First-principles data

We ran r2SCAN meta-GGA on carbon replacing oxygen in ZnO (q = +4, C displaced from the lattice site on relaxation, similar to a vacancy–interstitial complex) (remark: rough, as an atom is too loosely held to be harmonic) and found that its on-site force constant of C along the softest direction is 1.8 eV/Å², its on-site IFC of C (intermediate axis) is 4.0 eV/Å² and its C self-force constant along the stiffest principal axis is 102 eV/Å².